Within r²SCAN, Ag8Au2Sn intermetallic (space group C2/m) is found to have a nearest-neighbour Ag–Ag distance of 2.88 Å, a minimum Ag–Au interatomic distance of 2.88 Å and a minimum Ag–Sn interatomic distance of 2.95 Å. Y6MnSi2S14 (space group P3) was studied in r²SCAN, where its bulk modulus B equals 72 GPa. Ag6Si2O7 (space group C2/m) was studied in HSE06, where its calculated energy gap equals 1.46 eV. VFePt2 intermetallic (space group P4/mmm) was studied in r²SCAN, where its modulus of rigidity (G) equals 120 GPa, its tensile modulus equals 304 GPa, its Poisson's coefficient ν equals 0.26, its D_calc equals 14.6 g/cm^3, its B equals 213 GPa and its universal anisotropy equals 0.64. the calcium rhodium gallium silicide Ca2Rh5Ga2Si (space group P4/mbm) was studied in r²SCAN, where its optical dielectric constant (real part, 633 nm) equals 2.6 and its imaginary part of the dielectric constant at a wavelength of 633 nm equals 16. the lutetium rhenium carbide Lu5Re2C7 (space group Cmmm) was studied in r²SCAN, where its ε2^inter(3 eV) equals 12 and its ε2^inter(5 eV) equals 7.5. Within r2SCAN+U, the bismuth cadmium iron oxide BiCdFeO4 (space group Cmcm) is found to have a minimum Fe–O interatomic distance of 1.86 Å, a minimum Cd–O interatomic distance of 2.14 Å and a minimum Bi–O interatomic distance of 2.33 Å. CaAuAl intermetallic (space group Pnma) was studied in r²SCAN, where its second-order elastic constant C44 equals 54.8 GPa, its second-order elastic constant C55 equals 24.3 GPa and its second-order elastic constant C66 equals 27.3 GPa. Within r2SCAN+rVV10, C16H12N4O4Zn (space group C2/c) is found to have an electron effective mass at 13° from the a axis of 6.9 m₀, a conduction-band effective mass at 13° from the normal to the (001) plane of 22 m₀ and a conduction-band effective mass along b of 24 m₀. Within HSE06, Rb2IClF6 (space group P1) is found to have a calculated energy gap of 4.67 eV. Ti5Rh3 (space group P4/mmm) was studied in r²SCAN, where its calculated energy gap equals 0.00 eV. the strontium copper scandium selenide SrCuScSe3 (space group Pnma) was studied in r2SCAN shifted to the HSE06 gap, where its long-wavelength refractive index equals 2.64, its electronic part of the relative permittivity (εel) equals 6.99, its n(589 nm) equals 2.97, its Δn(λ → ∞) equals 0.177, its birefringence at a wavelength of 589 nm equals 0.397 and its direct absorption onset at α = 1 μm⁻¹ equals 2.12 eV. Within r²SCAN, the lanthanum tin germanide LaSnGe (space group Cmcm) is found to have a nearest-neighbour Ge–Ge distance of 2.56 Å, a nearest-neighbour Sn–Sn distance of 3.02 Å and a minimum La–Ge interatomic distance of 3.17 Å. Within r²SCAN, CaRuBO5 (space group C2/c) is found to have a Ru 4d PDOS per atom integrated over occupied states of 5.6, a band center ε_4d − E_VBM of occupied Ru states of -4.23 eV, a B 2p PDOS per atom integrated over occupied states of 1.0, a band center ε_2p − E_VBM of occupied B states of -5.54 eV, an O 2p PDOS per atom integrated over occupied states of 4.9 and a band center ε_2p − E_VBM of occupied O states of -3.39 eV. Within r²SCAN, the hafnium selenide Hf3Se4 (space group C2/m) is found to have a minimum Hf–Se interatomic distance of 2.64 Å. Within r2SCAN+rVV10, the barium strontium gold antimonide BaSrAu2Sb2 (space group P-3m1) is found to have a second-order elastic constant C11 of 131 GPa, a second-order elastic constant C12 of 53.7 GPa, a second-order elastic constant C13 of 25.6 GPa, a second-order elastic constant C33 of 66.2 GPa, a second-order elastic constant C44 of 28.1 GPa and a second-order elastic constant C14 of 4.1 GPa.